{"formula": "amorphous InGaZnO4 cooled from the melt at 270 K/ps", "case": "O atom (bonded to 1 In and 3 Zn; 3.54 Å from the defect) at interstitial H (charge +1; as a hydroxyl; nearest metals Zn at 2.5 Å, Zn at 2.5 Å, In at 2.7 Å, Ga at 3.0 Å and Ga at 3.0 Å)", "xc": "r²SCAN", "remark": "such values missed their lab check; a learned potential made the glass", "nuclear quadrupole coupling constant C_Q of ¹⁷O [MHz]": 2.01, "electric-field-gradient (EFG) asymmetry η": 0.82}